Calculated properties

HSE06 ΔSCF run on amorphous Al2O3 on an amorphous InGa3Zn2O8 substrate, added Sn atom (bonded to 5 O at 1.95 to 2.18 Å; 0.1 Å into the amorphous Al2O3 from the interface) at Sn on Ga's site with added H (charge +2; 0.6 Å into the amorphous InGa3Zn2O8 from the interface) in a stack (remark: atoms' shifts narrowly missed their lab check; one small model of the interface; includes a wider rearrangement of the stack; an unsure alignment) finished: core-level Sn 3d5/2 binding energy (on a scale that puts the mean O 1s line of the amorphous Al2O3 at 531 eV, calibrated to one measured line of each element) = 487.64 eV